Calculated properties

molybdenum monophosphide (MoP) in P6̄m2, hexagonal, Zr diffusion via vacancies, substitutional on the Mo site, paired with V_Mo by r²SCAN (remark: a structure wasn't relaxed in its final electronic state) → Bader atomic charge of zirconium in the transition-state configuration 1.60 e, transition-state zirconium magnetic moment 0.03 Bohr magnetons, relaxation volume at the saddle point 11.8 Å3, nearest zirconium-phosphorus distance at the transition state 2.52 Å, nearest zirconium-molybdenum distance at the transition state 3.20 Å
dried amorphous SiO₂ surface with strained, exposed Si and a free OH density of 1.4 nm⁻², Zr atom (bonded to 4 N, and to O of the surface) of intact adsorbed Zr(NMe2)4, adsorbed at an areal density of 0.69/nm² by r2SCAN on r2SCAN+rVV10 geometries (remark: one small patch, and a learned potential made the glass; the surface is metastable, as it has a lower form) → ground-state q_Bader(Zr) 2.38 e, Bader charge on Zr in the core-hole state, including the charge of the hole 2.29 e, increase in the adsorbate's Bader electron population with the core hole (an overestimate of the charge transfer) 0.23
(1̄11)-oriented monoclinic ZrO₂ after surface hydroxylation (4.5 × 10¹⁴ OH/cm² in bridging sites), surface Zr atom (bonded to 6 O, and to O of the adsorbate; 1.3 Å below the adsorbate-free surface's top heavy atom) beside intact adsorbed H2O, adsorbed at an areal density of 0.75/nm² by r2SCAN on r2SCAN+rVV10 geometries (remark: a bond of the surface opens) → ground-state q_Bader(Zr) 2.69 e, Bader charge on Zr in the core-hole state, including the charge of the hole 2.73 e
bare (1̄11) surface of monoclinic HfO₂, Zr atom (bonded to 4 N, and to 2 O of the surface) of intact adsorbed Zr(NMe2)4, adsorbed at an areal density of 0.76/nm² by r2SCAN on r2SCAN+rVV10 geometries → ground-state q_Bader(Zr) 2.48 e, Bader charge on Zr in the core-hole state, including the charge of the hole 2.42 e, increase in the adsorbate's Bader electron population with the core hole (an overestimate of the charge transfer) 0.28
HfZrO4 in Pc, Sr on Hf's site next to a vacancy of O, polar orthorhombic phase, Hf and Zr in alternate (001) planes, charge 0, on the O site with 2 Hf at 2.04 to 2.13 Å and 1 Zr at 2.17 Å, atom: Zr with 6 O at 2.01 to 2.18 Å, 2.4 Å from the defect by r²SCAN → Zr Bader charge q (ground state) 2.61 e, Bader charge difference Δq of Zr (defective minus pristine crystal) -0.06 e
hexagonal lanthanum(III) oxide, Al_{La}–Zr_{La}, charge -1, atom: Zr with 5 O at 2.06 to 2.38 Å and 1 Al at 3.17 Å, part of the defect by r²SCAN → Zr Bader charge q (ground state) 1.88 e
zircon-type ZrSiO₄, V_{O}–Hᵢ, charge -3, atom: Zr with 1 H at 1.89 Å, 6 O at 2.22 to 2.75 Å, 1 Si at 2.58 Å and 1 Zr at 3.07 Å, 1.5 Å from the defect by r²SCAN → Zr Bader charge q (ground state) 1.93 e, Bader charge difference Δq of Zr (defective minus pristine crystal) -0.82 e
OH/H-terminated Si₀.₅Ge₀.₅(100) (OH on Si and H on Ge of each dimer, alternating sides along the row), Zr atom (in C11H24N3Zr; bonded to 3 N and 5 C, and to O of the surface) of reacted ZrCp(NMe2)3 (turned into C11H24N3Zr (with H from the slab, on O)), adsorbed at an areal density of 0.82/nm² by r2SCAN on r2SCAN+rVV10 geometries (remark: one random arrangement of the alloy; other products may be lower; less sure, as electrons probably drifted into a level that the hole pulls down) → Bader charge on Zr in the core-hole state, including the charge of the hole 2.26 e, increase in the adsorbate's Bader electron population with the core hole (an overestimate of the charge transfer) 0.23
individual Zr atom on a free-standing 1H-MoTe₂ monolayer in which O occupies one Te site of the upper Te plane, adatom binding site reached from the lower side by r2SCAN+rVV10 → QTAIM charge of Zr 1.02 e, Hirshfeld magnetic moment of Zr 1.85 Bohr magnetons, M_tot 4 Bohr magnetons, shortest Zr-Te distance 2.77 Å